Calculated properties

non-crystalline Ga-Zn oxide of metal composition Ga:Zn = 2:1, Ga atom (bonded to 4 O; 3.12 Å from the defect) at an O vacancy holding one H (charge +1; as H on metal; the missing O was bonded to 2 Ga and 1 Zn; nearest metals Zn at 1.7 Å, Ga at 1.8 Å, Ga at 3.1 Å, Ga at 3.3 Å and Ga at 3.3 Å) by r2SCAN (remark: such values missed their lab check; a learned potential made the glass) => ⁷¹Ga quadrupolar coupling constant C_Q 14.6 MHz, electric field gradient asymmetry parameter 0.53
non-crystalline Ga-Zn oxide of metal composition Ga:Zn = 5:1, Ga atom (bonded to 4 O at 1.81 to 1.87 Å), defect-free, melt-quenched sample 8 by r2SCAN (remark: such values missed their lab check; a learned potential made the glass) => ⁷¹Ga quadrupolar coupling constant C_Q 12.1 MHz, electric field gradient asymmetry parameter 0.71
amorphous Ga₂O₃ (a-Ga₂O₃), Ga atom (bonded to 5 O; 3.84 Å from the defect) at interstitial H (charge -1; as H on metal; nearest metals Ga at 1.5 Å, Ga at 2.6 Å, Ga at 2.6 Å, Ga at 2.7 Å and Ga at 3.4 Å) by LAK on r2SCAN geometries (remark: such values missed their lab check; a learned potential made the glass; usually not the lowest form at this charge) => ⁷¹Ga quadrupolar coupling constant C_Q 23.4 MHz
non-crystalline Ga-Zn oxide of metal composition Ga:Zn = 1:1, Ga atom (bonded to 4 O; 3.96 Å from the defect) at interstitial H (charge -1; as H on metal; nearest metals Zn at 1.6 Å, Zn at 2.0 Å, Zn at 3.2 Å, Ga at 3.2 Å and Zn at 3.5 Å) by LAK on r2SCAN geometries (remark: such values missed their lab check; a learned potential made the glass; usually not the lowest form at this charge) => ⁷¹Ga quadrupolar coupling constant C_Q -21.7 MHz
non-crystalline In-Ga oxide of metal composition In:Ga = 1:5, Ga atom (neighbours O at 1.85, 1.86, 1.90 and 2.21 Å; H at 1.67 Å; nearest metal Ga at 2.94 Å; 1.67 Å from the defect) at an O vacancy holding two H (charge 0; as two H on metals; the missing O was bonded to 3 Ga; nearest metals Ga at 1.9 Å, Ga at 1.9 Å, Ga at 2.1 Å, Ga at 3.1 Å and Ga at 3.6 Å) by HSE06 on r2SCAN geometries (remark: such values missed their lab check; a learned potential made the glass) => ⁷¹Ga quadrupolar coupling constant C_Q 15.4 MHz, electric field gradient asymmetry parameter 0.74
amorphous mixed oxide of indium, gallium and zinc in the atomic proportions 1:4:1, Ga atom (with a share of the trapped electrons; neighbours O at 1.96, 2.01 and 2.03 Å; nearest metal Ga at 3.11 Å; 1.55 Å from the defect) at an O vacancy (charge 0; the missing O was bonded to 1 In and 3 Ga; nearest metals Ga at 1.5 Å, Ga at 2.0 Å, Ga at 2.4 Å, In at 2.5 Å and Ga at 3.2 Å) by r2SCAN (remark: such values missed their lab check; a learned potential made the glass) => ⁷¹Ga quadrupolar coupling constant C_Q -28.3 MHz, electric field gradient asymmetry parameter 0.58
amorphous mixed oxide of indium, gallium and zinc in the atomic proportions 2:1:3, Ga atom (bonded to 4 O; 3.04 Å from the defect) at interstitial H (charge -1; as H on metal; nearest metals Zn at 1.6 Å, Zn at 1.7 Å, Ga at 2.5 Å, Zn at 2.5 Å and Ga at 3.0 Å) by r2SCAN (remark: such values missed their lab check; a learned potential made the glass; usually not the lowest form at this charge) => ⁷¹Ga quadrupolar coupling constant C_Q 19.6 MHz, electric field gradient asymmetry parameter 0.88
amorphous In-Ga oxide (In:Ga = 1:2), Ga atom (bonded to 4 O; 3.97 Å from the defect) at an O vacancy holding one H (charge +1; as H on metal; the missing O was bonded to 1 In and 2 Ga; nearest metals Ga at 1.9 Å, In at 2.2 Å, Ga at 2.3 Å, Ga at 3.1 Å and Ga at 3.7 Å) by LAK on r2SCAN geometries (remark: such values missed their lab check; a learned potential made the glass) => ⁷¹Ga quadrupolar coupling constant C_Q 6.4 MHz
non-crystalline Ga-Zn oxide of metal composition Ga:Zn = 1:2, Ga atom (bonded to 4 O; 3.99 Å from the defect) at interstitial H (charge -1; as H on metal; nearest metals Zn at 1.6 Å, Zn at 1.7 Å, Ga at 2.7 Å, Zn at 3.0 Å and Ga at 3.5 Å) by r2SCAN (remark: such values missed their lab check; a learned potential made the glass; usually not the lowest form at this charge; includes a lasting rearrangement of the glass) => ⁷¹Ga quadrupolar coupling constant C_Q 17.9 MHz, electric field gradient asymmetry parameter 0.80
amorphous mixed oxide of indium, gallium and zinc in the atomic proportions 2:3:1, Ga atom (bonded to 5 O; 3.93 Å from the defect) (the lower in coupling of 2 such) at an O vacancy holding one H (charge +1; as H on metal; the missing O was bonded to 2 Ga and 1 Zn; nearest metals Ga at 1.7 Å, Ga at 1.7 Å, Zn at 2.6 Å, Ga at 3.5 Å and Zn at 3.5 Å) by HSE06 on r2SCAN geometries (remark: such values missed their lab check; a learned potential made the glass; includes a lasting rearrangement of the glass) => ⁷¹Ga quadrupolar coupling constant C_Q -23.5 MHz
amorphous In-Ga oxide (In:Ga = 1:1), Ga atom (bonded to 4 O; 3.83 Å from the defect) at an O vacancy holding one H (charge -1; as H on metal; the missing O was bonded to 4 In; nearest metals In at 2.0 Å, In at 2.1 Å, In at 2.3 Å, In at 2.4 Å and In at 3.8 Å) by HSE06 on r2SCAN geometries (remark: such values missed their lab check; a learned potential made the glass; it may ionize in a larger cell; metals trap two of the electrons, and in HSE06 such forms are almost never as stable as charge +1) => ⁷¹Ga quadrupolar coupling constant C_Q -24.2 MHz